- hexagonal Al3 Ir2 Ru1 Sc3 [P-62m], -3.6% strain along [0001], no Poisson relaxation: DFT-PBEsol electronic DOS in a window of about ±0.2 eV centered on the Fermi energy 0.771 states/eV per atom, strain-induced change in total energy 12.71 meV per atom, longitudinal stress in uniaxial tension (+) or compression (−) -7.200 GPa
- tetragonal Au1 Rh1 Ta1 [I4mm], under biaxial strain of -3.6% in the (001) plane, other dimensions fixed: DFT-r2SCAN electronic DOS in a window of about ±0.2 eV centered on the Fermi energy 0.532 states/eV per atom, mean magnitude of the group velocity on the Fermi surface 4.111 10⁵ m/s, strain-induced change in total energy 78.56 meV per atom, mean in-plane stress (negative in compression) -23.23 GPa
- tetragonal Co2 Fe4 Pd1 [I4mm], under biaxial strain of +1.6% in the (110) plane, other dimensions fixed: DFT-PBEsol electronic DOS in a window of about ±0.2 eV centered on the Fermi energy 0.703 states/eV per atom, spin polarization around the Fermi energy -43.25 %, maximum spin magnetic moment on a single atom 2.843 μ_B, strain-induced change in total energy 8.128 meV per atom, mean in-plane stress (negative in compression) 6.865 GPa
- rhombohedral Ca1 Pb2 [R-3m]: SCAN electronic DOS in a window of about ±0.2 eV centered on the Fermi energy 0.188 states/eV per atom, mean magnitude of the group velocity on the Fermi surface 4.984 10⁵ m/s
- monoclinic Mo3 S2 Se2 [C2/m]: vdW-DF electronic DOS in a window of about ±0.2 eV centered on the Fermi energy 0.737 states/eV per atom
- tetragonal Cd5 S1 Se3 Te1 [I4mm]: mBEEF electronic DOS in a window of about ±0.2 eV centered on the Fermi energy 0.088 states/eV per atom
- TiAg3 [P4/nmm]: LAK electronic DOS in a window of about ±0.2 eV centered on the Fermi energy 0.315 states/eV per atom
- Ti2ZrSe5Te [P3m1], +1.5% biaxial strain in the (0001) plane: DFT (LDA) (remark: doubtful: the average over energy may be far from the value at the Fermi level itself, and can even change the other way) electronic DOS in a window of about ±0.2 eV centered on the Fermi energy 0.281 states/eV per atom
- bcc Fe [Im-3m], -2.4% [111] uniaxial strain: WC electronic DOS in a window of about ±0.2 eV centered on the Fermi energy 0.939 states/eV per atom, mean magnitude of the group velocity on the Fermi surface 4.300 10⁵ m/s, spin polarization around the Fermi energy 40.98 %, maximum spin magnetic moment on a single atom 2.085 μ_B [measured: unstrained Fe (bcc, Im-3m): ordered moment = 2.2 μB (for Fe, 0 K, neutron diffraction)]
- tetragonal Ni3 Pt4 Ru1 [I4/mmm]: DFT-HSE06 electronic DOS in a window of about ±0.2 eV centered on the Fermi energy 0.236 states/eV per atom, spin polarization around the Fermi energy -20.09 %, maximum spin magnetic moment on a single atom 2.539 μ_B
- orthorhombic Co1 Rh2 Ta1 [Ama2], at the lattice parameters of WRh2Co: AM05 electronic DOS in a window of about ±0.2 eV centered on the Fermi energy 0.752 states/eV per atom
- Co3Pd2Pt3 [P3m1]: SCAN+rVV10 electronic DOS in a window of about ±0.2 eV centered on the Fermi energy 0.900 states/eV per atom, spin polarization around the Fermi energy -59.34 %, maximum spin magnetic moment on a single atom 2.170 μ_B
- CaAgAs [I41md]: SCAN electronic DOS in a window of about ±0.2 eV centered on the Fermi energy 0.226 states/eV per atom, total-energy difference E − E_P63mc 94.84 meV per atom
- AlB2-type PuB2 [P6/mmm], +3% uniaxial strain along [0001], other dimensions held: v2-sregTM (remark: not the ground state) electronic DOS in a window of about ±0.2 eV centered on the Fermi energy 1.112 states/eV per atom, mean magnitude of the group velocity on the Fermi surface 1.926 10⁵ m/s, spin polarization around the Fermi energy 61.88 %, maximum spin magnetic moment on a single atom 4.000 μ_B
- orthorhombic Mn1 Ni5 Rh1 Ta1 [Pmmm], +1.6% [010] uniaxial strain: vdW-DF-C09 electronic DOS in a window of about ±0.2 eV centered on the Fermi energy 0.801 states/eV per atom, spin polarization around the Fermi energy 4.52 %, maximum spin magnetic moment on a single atom 3.302 μ_B
- tetragonal Pd5 Si2 Y2 [P4/mmm]: DFT-PBEsol electronic DOS in a window of about ±0.2 eV centered on the Fermi energy 0.332 states/eV per atom, Hill-averaged shear modulus GH 62.38 GPa, modulus of elasticity (Hill average) 163.9 GPa, elastic stiffness coefficient c11 200.9 GPa, elastic stiffness coefficient c12 109.8 GPa, elastic stiffness coefficient c13 119.0 GPa